Formula, System, Method, Remark, "Transition-state energy relative to that on the clean surface, both referenced to the gas phase [eV]"
surface reaction RuO4_ads → RuO3_ads + O_ads on Ru(0001) with 11.8 × 10¹⁴ cm⁻² of preadsorbed H, simulation cell of 1.02 nm² in the surface plane, rev-vdW-DF2, this method missed its lab check on clean surfaces' barriers; the clean surface's value is doubtful, 1.39